crystal & system & method & remark & stable charge q for EV ≤ EF ≤ EC of Si [e] \\
\hline
O vacancy with added NH near the interface of SiO2 on Si(001) (model 2) & 5.2 Å into the amorphous SiO2 from interface 1 & DFT-r2SCAN & one site in one model; shallow levels aren't counted & 0.00 \\
Si vacancy near the Si4O5N2/Si(001) interface & 0.6 Å into the Si from interface 2, at a site bonded to 2 O + 2 Si & DFT-r2SCAN & one site in one model; shallow levels aren't counted; includes a wider rearrangement of the stack & 0.00 \\